DFT results

crystal	system	method	minimum Co–Co bond length [angstrom]	d_max(Co–Co) [angstrom]	bond length between surface Co and adsorbate O [angstrom]
pristine Co(0001)	surface Co atom (bonded to 9 Co, and to O of the adsorbate; 0.1 Å above the adsorbate-free surface's top heavy atom; one of 2 alike) beside intact adsorbed EtCOOH, surface concentration Γ = 1.19 nm⁻²	r²SCAN+rVV10	2.44	2.54	2.20